Calculated properties

O vacancy near the interface of nitrided SiO2 on 4H-SiC(11-20), 2-coordinated site (all Si) in amorphous SiO₂, 3.4 Å away from interface 1
functional: HSE06 hybrid DFT
remark: one site in one model; one charge is only metastable; this method missed its lab check
transition level above valence band of amorphous SiO2 (+1/0): 1.64 eV
transition level below conduction band of amorphous SiO2 (+1/0): 5.83 eV

missing O atom near the interface of noncrystalline SiO₂ with the β-Ga₂O₃(2̄01) surface, 2-coordinated site (all Si) in amorphous SiO₂, 4.2 Å away from interface 2
functional: HSE06 hybrid DFT
remark: one site in one model; this method missed its lab check
transition level above valence band of amorphous SiO2 (+1/0): 3.84 eV
transition level below conduction band of amorphous SiO2 (+1/0): 3.63 eV